First-principles data

## BiO2 in No. 141
r²SCAN results
remark: has imaginary modes; may be too low, without LO-TO splitting
highest lattice vibrational frequency: 494 1/cm

## Ba5Si2N6 in No. 19
r²SCAN results
effective e33 along the optimum direction: 0.31 C/m²
max. longitudinal piezo coefficient d: 6.7 pC/N
maximum shear piezoelectric response d_shear: 22.7 pC/N
hydrostatic piezoelectric strain coefficient (magnitude): 0.0 pC/N
maximum longitudinal piezoelectric voltage coefficient: 36.1 mV m/N
maximum k_t²: 0.6 %

## CuV(PO4)2 in No. 11
HSE06 results
high-frequency dielectric constant ε∞: 3.68
index of refraction (n): 1.92
optical anisotropy Δn: 0.145
reflectance in the transparent region below the gap: 0.099
electronic polarizability αe: 15.2 Å³ per formula unit

## CuTh2(PO4)3 in C2/c
r²SCAN results
√⟨u²⟩ per Cartesian component for Cu at 0 K: 0.054 Å
√⟨u²⟩ per Cartesian component for Th at 0 K: 0.028 Å
√⟨u²⟩ per Cartesian component for P at 0 K: 0.040 Å
√⟨u²⟩ per Cartesian component for O at 0 K: 0.062 Å